compound & symmetry & method & remark & result \\
\hline
monoclinic (NF3)2·HF & C2 & the Bethe-Salpeter equation for an X-ray absorption spectrum (on r²SCAN's bands) & - & cross-section at the first peak of the N K edge by the Bethe-Salpeter equation 21.65 Mb \\
orthorhombic Zn2InOF5 & Cmmm & r²SCAN+rVV10 & - & formation energy -2.5 eV per atom \\
tetragonal BiZn2BF4 & I-4 & HSE06 & - & volume 21 Å³ per atom \\
trigonal Ba7LaSi16 & P-3m1 & r²SCAN+rVV10 & - & bulk modulus 60 GPa \\
B1 CeS & - & r2SCAN & - & net magnetic moment 0.0 μB per atom \\
RbLuF4 & Cmcm & r2SCAN & - & bulk modulus 37 GPa \\
Hf2Zr2Os2PdPtSb4 & Pmm2 & r2SCAN & - & density 11.14 g/cm³; energy above competing phases 6 meV/atom; cohesive energy 5.86 eV/atom \\
triclinic Na4Cu2TiSnO8 & P-1 & r²SCAN+U & the magnetic order is undecided & net magnetic moment 0.1 μB per atom \\
orthorhombic LiSr2Al(CN2)4 & Pban & r²SCANh, of the electrons alone, at long wavelengths & - & birefringence 0.386; refractive index 1.815 \\
rhombohedral LuCuZn2Te4 & R3m & r²SCAN+rVV10 & - & formation energy -0.7 eV per atom \\
trigonal Cu11Zn6GeSe3S15 & P31m & r2SCAN & - & density 4.64 g/cm³; cohesive energy 3.49 eV/atom; states at Fermi level 0.504 per eV per atom \\
orthorhombic LiSc2O3 & Cmmm & r2SCAN & - & bulk modulus 175 GPa \\